{"formula": "Y2AuGa", "sg": "Amm2", "xc": "r2SCAN", "volume-specific absorption cross-section σ_abs/V of a small sphere in H₂O (400–700 nm) [μm²/μm³]": 26, "volume-specific absorption cross-section σ_abs/V of a small sphere in H₂O (700–1350 nm) [μm²/μm³]": 6.0}